Computed values

Crystal & Space group & System & Theory & Remark & Principal ¹¹¹Cd hyperfine value (smallest in size) [MHz] & Principal ¹¹¹Cd hyperfine value (middle in size) [MHz] & Principal ¹¹¹Cd hyperfine value (largest in size) [MHz] \\
\hline
zinc-blende SiGe & F$\bar{4}$3m, #216 & cadmium incorporated on the silicon sublattice, an ordered alloy, charge -1, spin 1/2, about Cs symmetry, nucleus: Cd with 4 Ge at 2.51 to 2.63 Å, part of the defect, 2.63 Å from the atom with the most spin & HSE & sensitive to the k-mesh; the isotropic part lacks core polarization & -4.17 & 175 & 177 \\